With DFT (r2SCAN), we obtain for Cl substituted for Ni at the Σ3 (111)[1-10] STGB in cubic fluorite-type NiSi2 (one solute atom per 0.88 nm²) (remark: not checked against measurements) a Rice-Wang ΔW_sep per solute, most favorable free-surface site on either side of the fracture (< 0 embrittling) of -2.67 eV, a solute-induced change in work of separation, with the solute at its most stable site on either fracture surface of -0.49 J/m² and a FS segregation energy of the solute from a substitutional site in bulk NiSi2, minimum-energy site on either fracture surface (negative = bound) of -5.56 eV.

Calculations on the reaction Hf* + 2 B(CH3)3(g) → [2 B in Hf's place, with 2 CH3 adsorbed]* + Hf(CH3)4(g) at a top Hf atom (originally bonded to 6 O) on bare monoclinic HfO2(-111) (1.31 nm² cell) with ωB97M-V//r2SCAN+rVV10 (remark: not checked against measurements) yield an energy of reaction for the conversion of 3.65 eV.

With r2SCAN+rVV10, we obtain for O adsorbed on clean Ge(100)-p(2×2) with tilted dimers, 0.8 atoms/nm² (1.28 nm² cell) (remark: a rebuilt layer, which a real surface needn't reach) a total number of ruptured back bonds in the cell of 1.

With RPA+rSE@PBEsol//r2SCAN+rVV10, we obtain for EtSH adsorbed on bare anatase TiO2(101) (coverage 0.86 per nm², intact) (remark: this method missed its lab check) an adsorption energy E_ads (negative = exothermic) of -1.15 eV.

With DFT (r2SCAN), we obtain for a Zn atom (bonded to 4 O; 2.55 Å from the defect) at an O vacancy holding one H (charge +1; as H on metal; the missing O was bonded to 3 Ga; nearest metals Ga at 1.6 Å, Ga at 2.1 Å, Ga at 2.7 Å, Ga at 2.8 Å and In at 3.3 Å) in melt-quenched amorphous InGaZnO4 (quench rate 3 K/ps) (remark: such values missed their lab check; a learned potential made the glass; includes a lasting rearrangement of the glass) a nuclear quadrupole coupling constant C_Q of ⁶⁷Zn of -17.5 MHz and an EFG asymmetry parameter η of 0.69.

Calculations on tetragonal Te1 Zr3 (I-4) (r2SCAN structure) with DFT (r2SCAN) yield an average Fermi velocity of 1.75 ×10⁵ m/s.

Calculations on an In atom (bonded to 5 O at 2.04 to 2.24 Å) in amorphous In2O3 (a-In2O3) (defect-free, quenched sample 1) with HSE06 on r2SCAN geometries (remark: such values missed their lab check, which had only other elements; a learned potential made the glass) yield a ¹¹⁵In NQCC (C_Q) of 318 MHz.

Calculations on the gas-phase reaction TaMeF4 → TaMeF3 + F with ωB97M-V//PBE0-D3(BJ) yield a reaction enthalpy for bond cleavage at 298 K of 586.0 kJ mol⁻¹, a reaction Gibbs free energy at 298 K and 1 bar of 542 kJ mol⁻¹, a reaction Gibbs free energy at 500 K and 1 bar of 510 kJ mol⁻¹ and a reaction Gibbs free energy at 700 K and 1 bar of 479 kJ mol⁻¹.

With RPBE ΔSCF on r2SCAN+rVV10 geometries, we obtain for an I atom (in ISi; bonded to Si) of reacted SiI4 (split into ISi (on Rh) and 3 × I (on Rh)) on bare Rh(111) (coverage 1.01 per nm²) (remark: its lab check passed, but had no case like this; other products may be lower; a charge-transfer final state, so the main line may lie higher) a binding energy of the I 3d5/2 photoemission line (zero at the Fermi level, calibrated using one measured line) of 619.61 eV.

Calculations on C on Al's site in α-Al2O3 (R-3c) with r2SCAN with HSE06 band edges (remark: such peaks were too low in GaN; this method missed its lab check on levels) yield an E_em (radiative h⁺ capture, initial charge 0) of 2.61 eV.

With LDA on r2SCAN+rVV10 geometries, we obtain for a metal-ferroelectric-metal stack of (111)-oriented Pca2_1 Hf0.5Zr0.5O2 and Cu(111) electrodes at zero bias (6 cation planes thick, ordered alloy, fcc Cu strained to fit the film, abrupt single-domain model, polarization counted from cubic fluorite) (remark: the same calculation in HSE06 missed its lab check; the electrode is strained by up to 5.7%) an n-type SBH (polarization away from the interface) of 1.39 eV, an electron Schottky barrier height with polarization pointing toward the interface of 1.26 eV, a hole Schottky barrier height with polarization pointing away from the interface of 2.58 eV and a hole Schottky barrier height with polarization pointing toward the interface of 2.72 eV.

With ωB97M-V/SMD//B3LYP-D4 with 12 explicit outer waters and a learned potential's vibrations, we obtain for the aqueous conversion of [Hg(C3H4N2)(OH)(H2O)2]⁺ (seesaw, singlet, ligand bound by 1 ring N, protonated at ring N) to [Hg(C3H4N2)(OH)(H2O)]⁺ (T-shaped, singlet, ligand bound by 1 ring N, protonated at ring N) (balanced by liquid water; ligand, in any protonation state: pyrazole) (remark: not checked against measurements; unsure by about 10 kJ/mol; a structure keeps a stray imaginary mode) a standard Gibbs free energy change at 25 °C of 9.0 kJ mol⁻¹.